Computed values

selenium monosulfide (P1); r²SCAN+D4; electron band mass 0.87 m_0
Co3Ni2AgIn2 (R3m); DFT-PBEsol; enthalpy of formation 0.23 eV per atom
Ir2CoPtSi2 (P3m1); PET-OMat-S (machine-learned potential); C44 74.51 GPa; Poisson's ratio (Hill) 0.402; longitudinal wave velocity of the polycrystalline aggregate 4.452 km/s; transverse wave speed cT in a polycrystalline solid 1.805 km/s; θD from the mean sound velocity 255.4 K
MgZnMo2As4 (P-3m1); DFT-PBEsol; enthalpy of formation -0.22 eV per atom
HfV2Te4 (C2/m); v2-sregTM (remark: not the ground state); electronic density of states near the Fermi level (within about 0.2 eV) 0.610 states/eV per atom; DOS spin polarization near EF 34.51 %; largest local spin magnetic moment μ_spin 2.086 Bohr magnetons
Ti2Co6B (Fm-3m); DFT-PBEsol; electronic density of states near the Fermi level (within about 0.2 eV) 0.838 states/eV per atom; DOS spin polarization near EF 10.72 %; largest local spin magnetic moment μ_spin 0.204 Bohr magnetons
TiNb5Si3 (R3); DFT-HSE06 (remark: doubtful: it includes the strain energy of another functional's geometry); enthalpy of formation -0.15 eV per atom
K2ZnSe2 (Ibam), with the lattice vectors of K2MnSe2; DFT-PBEsol; Voigt–Reuss–Hill shear modulus 10.46 GPa; Young's modulus E in the Hill approximation 26.75 GPa; Poisson's ratio (Hill) 0.278; longitudinal wave velocity of the polycrystalline aggregate 3.168 km/s; transverse wave speed cT in a polycrystalline solid 1.756 km/s
C3H5AuClN (P21/m); r²SCANh; theoretical min. direct gap 4.659 eV
rhombohedral lanthanum ferrite (R-3c), -1% uniaxial strain parallel to [11-20]; DFT-HSE06; net magnetization 1.00 μB per atom; vs experimental value: unstrained LaFeO3 (orthorhombic perovskite, Pnma): saturation moment per atom 0.0088 μB (single crystal, in a saturating field, weak ferromagnetic moment of canted antiferromagnet, bulk)
V2Fe3Ni4 (C2/m); vdW-DF-cx (remark: doubtful); electronic density of states near the Fermi level (within about 0.2 eV) 1.020 states/eV per atom; DOS spin polarization near EF -28.52 %; largest local spin magnetic moment μ_spin 1.960 Bohr magnetons
MgHf2B6 (P6/mmm); PET-MAD-S 1.6 (machine-learned potential) (remark: without LO-TO splitting); ω_max(Γ) 679 cm⁻¹
MgScZn (P4/nmm); PET-OMat-S (machine-learned potential); lowest q = 0 optical phonon frequency ν_opt (minus sign if imaginary) 85.12 cm⁻¹
CaCdSn (P6_3/mmc); DFT-HSE06; lowest q = 0 optical phonon frequency ν_opt (minus sign if imaginary) -81.35 cm⁻¹
Zr2Ge (P4/nmm); DFT (LDA); electronic density of states near the Fermi level (within about 0.2 eV) 0.662 states/eV per atom
RbCdCl2Br (P4/mmm), +2% uniaxial strain parallel to [001]; DFT-PBEsol; electron band mass 0.21 m_0